With r²SCAN, we obtain for calcium magnesium silicide (Pnma) a mass density of 2.24 g/cc, a decomposition energy ΔE_d (compound minus competing phases) of -80 meV per atom and an atomization energy per atom of 3.32 eV atom⁻¹.

With r²SCAN, we obtain for CsLa5H5S4 (R3m) a mass density of 4.89 g/cc, an atomization energy per atom of 4.46 eV atom⁻¹ and a D(E_F) of 0.146 per eV per atom.

With r²SCAN+rVV10, we obtain for Cs2Ru3Rh3P5 (Imm2) a mass density of 6.53 g/cc, an atomization energy per atom of 5.13 eV atom⁻¹ and a D(E_F) of 0.251 per eV per atom.

With r²SCAN+U, we obtain for K3CoO4 (I-42m) a mass density of 2.77 g/cc and a decomposition energy ΔE_d (compound minus competing phases) of 102 meV per atom.

With r²SCAN, we obtain for Zr6Au2O (P21/c) a mass density of 9.05 g/cc, a decomposition energy ΔE_d (compound minus competing phases) of 30 meV per atom, an atomization energy per atom of 5.81 eV atom⁻¹ and a D(E_F) of 0.75 per eV per atom.

In experiments on Mo2GaC (P63/mmc), the density is 8.79 g/cm³ (theoretical density from lattice parameters). Calculations on Mo2GaC MAX phase (P63/mmc) with r²SCAN yield a mass density of 8.58 g/cc, a decomposition energy ΔE_d (compound minus competing phases) of 46 meV per atom, an atomization energy per atom of 5.55 eV atom⁻¹ and a D(E_F) of 0.54 per eV per atom.

Calculations on Pr3ZnPO4 (R-3m) with r²SCAN yield a mass density of 6.33 g/cc and a decomposition energy ΔE_d (compound minus competing phases) of 31 meV per atom.

With r²SCAN+rVV10, we obtain for ZrRhAs (F-43m) a mass density of 8.05 g/cc, a decomposition energy ΔE_d (compound minus competing phases) of 36 meV per atom and an atomization energy per atom of 6.10 eV atom⁻¹.